Calculated properties

Ta5W2Mo2B2 (Cmmm, no. 65); r2SCAN meta-GGA; shear modulus G 135 GPa; Young's modulus (Y) 348 GPa
Na2Si2O5 (P2_1, no. 4); r2SCAN meta-GGA; shear modulus G 36 GPa; Young's modulus (Y) 87 GPa [measured: Na2Si2O5 (amorphous): shear modulus 22.9 GPa, Young's modulus 60.3 GPa]
CaCu2O3 (Pmmn, no. 59); r2SCAN+U+rVV10; shear modulus G 34 GPa; Young's modulus (Y) 85 GPa
TiMoRe2 (R3m, no. 160); r2SCAN meta-GGA; shear modulus G 141 GPa; Young's modulus (Y) 364 GPa
Rb3InAs2 (Ibam, no. 72); r2SCAN+rVV10; shear modulus G 9 GPa; Young's modulus (Y) 24 GPa
Li15Cu9Ti8Ge4O36 (P-1, no. 2); r2SCAN+U; shear modulus G 58 GPa; Young's modulus (Y) 148 GPa
Ni4Ga3Al (Im-3m, no. 229); r2SCAN meta-GGA; shear modulus G 57.5 GPa; Young's modulus (Y) 156 GPa
TiNb6V4O14 (C2/c, no. 15); r2SCAN+U; shear modulus G 126 GPa; Young's modulus (Y) 308 GPa